Calculations on Sn_Si (next to 3 Pt and 6 Zr) in ZrPtSi (P31m) (1 in 9) with DFT-HSE06 yield a theoretical energy separation between the highest filled and lowest empty states of 0.000 eV. With DFT-PBEsol, we obtain for Te_P (site 4 of 4) in SrP3 (C2/m) (1 in 24) a theoretical energy separation between the highest filled and lowest empty states of 0.000 eV. With DFT-PBEsol, we obtain for Si_As (site 2 of 3) in In6NAs5 (Cm) (1 in 15) a theoretical energy separation between the highest filled and lowest empty states of 0.000 eV. With r2SCAN+D3(BJ)-ATM, we obtain for Mg_P in a sheet of AgP2VS6 (1 in 4) (remark: not the ground state) a theoretical energy separation between the highest filled and lowest empty states of 0.314 eV. With B1WC, we obtain for neutral V_Te (site 1 of 4) in RbSc5Te8 (C2/m) (28-atom cell) a theoretical energy separation between the highest filled and lowest empty states of 0.000 eV. Calculations on Sn_Si in HfPtSi (Pnma) (1 in 8) with DFT-HSE06 yield a theoretical energy separation between the highest filled and lowest empty states of 0.000 eV. With optB86b-vdW+U, we obtain for Pb_In in In2MnTeO8 (Cmmm) (1 in 4) a theoretical energy separation between the highest filled and lowest empty states of 0.000 eV. Calculations on Mo_Ga in SC16 GaAs (1 in 16) with DFT-PBEsol yield a theoretical energy separation between the highest filled and lowest empty states of 0.000 eV. With r2SCAN+SOC, we obtain for Ta2Nb5N7 (P-6m2) a theoretical energy separation between the highest filled and lowest empty states of 0.000 eV. Calculations on Tl_Si in β-WSi2 (1 in 18) with DFT-PBEsol yield a theoretical energy separation between the highest filled and lowest empty states of 0.000 eV. With HSE06+D3(BJ), we obtain for Bi_Sn (site 1 of 2) in ZrSnS4 (P1) (1 in 4) a theoretical energy separation between the highest filled and lowest empty states of 0.000 eV. With DFT-HSE06, we obtain for a neutral P-on-Al antisite in Ga2Al2P3Sb (C2) (32-atom cell) a theoretical energy separation between the highest filled and lowest empty states of 0.414 eV, a net μ_spin per cell of 0.000 μB and a largest local spin magnetic moment μ_spin of 0.000 μB.